Calculated properties

formula, symmetry, functional, volume [Å³/atom]
Al₈YZr₃, No. 160, SOGGA, 17.9
BiO₂Sc₂, No. 139, TM, 17.0
BeSeTe₃Zn₃, No. 8, DFT (PBEsol), 25.0
WTiSn2S8, C2/m, DFT (PBEsol), 21.7